{"compound": "monoclinic ZrO2", "system": "C substituting for O, charge +3, spin 1/2, on the O site with 3 Zr at a mean 2.09 Å, about C1 symmetry, nucleus: Zr with 7 O at 2.09 to 2.23 Å, 2.92 Å from the atom with the most spin", "method": "DD-PBE0 on HSE06 geometries", "remark": "the isotropic part lacks core polarization", "axial hyperfine parameter b of ⁹¹Zr (defined by A∥ = a + 2b) [MHz]": -1.80}
{"compound": "HfZrO4", "space_group": "Pc", "system": "Al on Zr's site, polar orthorhombic phase, Hf and Zr in alternate (001) planes, charge 0, spin 1/2, about C1 symmetry, nucleus: Zr with 7 O at 2.00 to 2.47 Å, 2.47 Å from the atom with the most spin", "method": "HSE06", "remark": "a lower, rearranged state exists; the isotropic part lacks core polarization", "axial hyperfine parameter b of ⁹¹Zr (defined by A∥ = a + 2b) [MHz]": -0.20}